SiGe (Pmma) by TPSS => theoretical minimum direct energy gap 0.454 eV
InSbSeTe2 (Imm2), -1.2% biaxial strain in the (001) plane by SevenNet-l3i5 (machine-learned potential) => volume per atom 30.1 Å^3/atom
hexagonal WMoS2Te2 (#187) by rev-vdW-DF2 => ΔEf -0.51 eV atom⁻¹
hcp Fe (#194) by DFT (r2SCAN) (remark: doubtful) => bulk elastic modulus 320 GPa; vs observed: Fe (Im-3m): bulk modulus = 160 GPa (approximate)
P2Se3, 2D sheet, ΔL/L0 = +2% along the in-plane direction orthogonal to a shortest lattice vector, other dimensions clamped by DFT-PBE => ionization energy 5.42 eV
cubic CsGeBr3 (Pm-3m) by DFT-PBEsol => electron band mass 0.08 mₑ
trigonal MgCo6Si4Ge2 (#156), (0001) plane strained biaxially by +2% by optB86b-vdW => density of electronic states g(E) within roughly 0.4 eV on either side of the Fermi level 0.496 states/eV per atom
orthorhombic BaAg2ZrTe4 (#35) by DFT-PBE => hole conductivity effective mass (directional harmonic mean) 0.573 mₑ
Li7Mg (P-6m2) by MACE-MPA-0 (machine-learned potential) => modulus of rigidity (Hill average) 4.79 GPa, VRH-averaged elastic modulus E 13.10 GPa, single-crystal elastic constant C11 20.43 GPa, single-crystal elastic constant C12 18.00 GPa, single-crystal elastic constant C13 6.48 GPa, single-crystal elastic constant C33 48.84 GPa
orthorhombic ZrTi2VSi4 (#47), at a pressure of 3 GPa by DFT (LDA) => density of electronic states g(E) within roughly 0.2 eV on either side of the Fermi level 0.574 states/eV per atom
monoclinic Ga4P2AsSb (#8) by vdW-DF => ΔEf -0.31 eV atom⁻¹
MnZn3 (Pm-3m) by LAK (remark: not the ground state) => density of electronic states g(E) within roughly 0.2 eV on either side of the Fermi level 0.446 states/eV per atom, ⟨vF⟩ 7.489 10⁵ m/s, DOS spin polarization near EF -42.91 %, maximum local spin moment 3.816 Bohr magnetons; vs observed: MnZn3 (α): ordered moment = 2.5 μB (for Mn, neutron diffraction)
tetragonal ReMoO6 (#123), (001) plane strained biaxially by +2% by DFT (LDA) => volume per atom 13.6 Å^3/atom
trigonal ordered Cd0.25Zn0.75Te (#156) by optB88-vdW => volume per atom 31.7 Å^3/atom
MgFeClBr3, 2D sheet by WC (remark: doubtful: it includes the strain energy of another functional's geometry) => ΔEf -1.21 eV atom⁻¹
rhombohedral RuNi3Si8 (#166) by DFT-PBE => ΔEf -0.35 eV atom⁻¹